First-principles data

r²SCAN gives Cr incorporated on the Ga sublattice in ZnInGaO4 (zinc indium gallium oxide) (R3m, rhombohedral) a Bader charge on Cr for defect charge state q = +3 of 2.23 e, a Bader charge on Cr for defect charge state q = +2 of 2.16 e, a Bader charge on Cr for defect charge state q = +1 of 2.05 e and a Bader charge on Cr for defect charge state q = 0 of 1.86 e.

r2SCAN+rVV10 gives interstitial Cr in rhombohedral Sb2Te3 (R-3m) a Bader charge on Cr for defect charge state q = +1 of 0.86 e.

r²SCAN predicts that interstitial Cr in ceria (CeO2) (Fm-3m) has a Bader charge on Cr for defect charge state q = +6 of 2.13 e, a Bader charge on Cr for defect charge state q = +5 of 2.07 e, a Bader charge on Cr for defect charge state q = +4 of 1.93 e, a Bader charge on Cr for defect charge state q = +3 of 1.76 e and a Bader charge on Cr for defect charge state q = +2 of 1.46 e.

r2SCAN+rVV10 predicts that Cr incorporated on the Bi sublattice in rhombohedral Bi2Te3 has a Bader charge on Cr for defect charge state q = 0 of 1.05 e and a Bader charge on Cr for defect charge state q = -1 of 0.96 e.

r²SCAN predicts that Cr on La's site in hexagonal La2O3 (P-3m1) has a Bader charge on Cr for defect charge state q = +3 of 2.19 e, a Bader charge on Cr for defect charge state q = +2 of 2.10 e, a Bader charge on Cr for defect charge state q = +1 of 1.96 e, a Bader charge on Cr for defect charge state q = 0 of 1.76 e, a Bader charge on Cr for defect charge state q = -1 of 1.36 e and a Bader charge on Cr for defect charge state q = -2 of 0.99 e.

r²SCAN gives interstitial Cr in zinc-blende BP (F-43m) a Bader charge on Cr for defect charge state q = +2 of 0.91 e, a Bader charge on Cr for defect charge state q = +1 of 0.79 e and a Bader charge on Cr for defect charge state q = 0 of 0.67 e.

r²SCAN gives Cr incorporated on the C sublattice in 4H-SiC (on the 2a site with 4 Si neighbours at a mean 1.89 Å) (remark: this charge state isn't settled) a Bader charge on Cr for defect charge state q = +2 of 0.54 e.

r²SCAN predicts that interstitial Cr in MgO (Fm-3m) has a Bader charge on Cr for defect charge state q = +3 of 1.72 e, a Bader charge on Cr for defect charge state q = +2 of 1.24 e, a Bader charge on Cr for defect charge state q = +1 of 0.62 e and a Bader charge on Cr for defect charge state q = 0 of 0.11 e.

r²SCAN predicts that Cr at an interstitial site in wurtzite GaN (P63mc, hexagonal) has a Bader charge on Cr for defect charge state q = +3 of 1.47 e, a Bader charge on Cr for defect charge state q = +2 of 1.19 e, a Bader charge on Cr for defect charge state q = +1 of 0.84 e and a Bader charge on Cr for defect charge state q = 0 of 0.80 e.

r2SCAN+rVV10 predicts that a top Cr atom (originally bonded to 5 O) carrying 2 acac (the surface has 2 H on its O atoms) on clean Cr2O3(01-12) (1.32 nm² cell) (remark: a state may be metastable; crowded by its periodic images) has a Bader charge on Cr of 1.89 e, a total Bader charge on the ligands of -1.27 e, an outward displacement Δz of the chromium atom of 1.26 angstrom, a shortest Cr-surface bond distance, d_min of 1.95 angstrom and a number of surface bonds retained by the Cr atom of 3.

r²SCAN gives Cr on Zr's site in ZrO2 (P42/nmc) (remark: this charge state isn't settled) a Bader charge on Cr for defect charge state q = +2 of 2.26 e, a Bader charge on Cr for defect charge state q = +1 of 2.17 e, a Bader charge on Cr for defect charge state q = 0 of 2.06 e, a Bader charge on Cr for defect charge state q = -1 of 1.88 e, a Bader charge on Cr for defect charge state q = -2 of 1.52 e and a Bader charge on Cr for defect charge state q = -4 of 1.49 e.

r²SCAN predicts that Cr at an interstitial site in zinc-blende AlAs (F-43m, cubic) has a Bader charge on Cr for defect charge state q = +2 of 0.84 e and a Bader charge on Cr for defect charge state q = +1 of 0.69 e.